{"formula": "C₄Nb₂TaV", "sg": "P4/mmm", "xc": "HSE06", "remark": "doubtful: the cells may differ in a second way, such as a distortion that only some of them made, so their differences needn't come from the stated change", "average DOS within approximately ±0.4 eV of the Fermi level [states/eV per atom]": 0.364}